Computed values

* InBi(11-20) surface (P6_3mc, no. 186), 9.5 Å thick layer: SOGGA electron affinity 3.83 eV
* Cd2HgZn2S5 (Cm), (010) surface, 4.0 Å film: HSE06 hybrid DFT electron affinity 3.47 eV
* Al2PAs(100) surface (Pca2_1, no. 29), 10.2 Å thick layer: mTASK electron affinity 3.43 eV
* Na2CdSiSe4(100) surface (I-4, no. 82), 6.7 Å thick layer: DFT (PBEsol) electron affinity 3.54 eV